{"compound": "Bi(IO3)(SO4)", "space_group": "P2_1/c", "system": "window: 700 1400", "method": "DFT (r2SCAN)", "dominant Raman peak position (700–1400 cm⁻¹ window) [cm⁻¹]": 718, "scattering efficiency S of the strongest band at Raman shifts from 700 to 1400 cm⁻¹ [10⁻⁹ per cm and steradian]": 986.4, "total Raman efficiency S_tot in the 700–1400 cm⁻¹ window without LO lines [10⁻⁹ per cm and steradian]": 1776.4, "area of the most intense Raman band in the 700–1400 cm⁻¹ range as a percentage of the full-spectrum area [%]": 29, "maximum zone-center phonon frequency without the nonanalytic correction [cm⁻¹]": 1173}